Computed values

Crystal & Symmetry & Functional & Result \\
\hline
C5H3CuIN3S & P21/c & r²SCAN+rVV10 & m*$_{e}$ (∥ layers) 6.7 m_e; DOS effective mass m$_{d}$* of the conduction band 6.9 m_e; electron effective density of states (Nc) at 300 K 4.5e+20 cm⁻³; E$_{CB2}$ − E$_{CB1}$ 0.00 eV; effective mass of holes 4.7 m_e; in-plane hole mass 3.1 m_e \\
ordered Hf$_{0.25}$Zr$_{0.75}$S$_{2}$ & #166 & r²SCAN+rVV10 & volume per atom 23.3 Å³/atom \\
Mg6Ag5Sn & Immm & r2SCAN & energy width ΔE of the hyperbolic window 0.00 eV; avg. Im ε$_{inter}$ for λ from 800 to 2500 nm 53 \\
MnZrO$_{3}$ & #148 & r²SCAN+U & DOS effective mass m$_{d}$* of the conduction band 8.9 m_e; electron effective density of states (Nc) at 300 K 6.6e+20 cm⁻³; CB1–CB2 separation within the CBM spin channel 0.14 eV; effective mass of holes 5.6 m_e; m$_{h}$* (DOS) 18 m_e; 300 K effective density of valence-band states N$_{V}$ 1.8e+21 cm⁻³ \\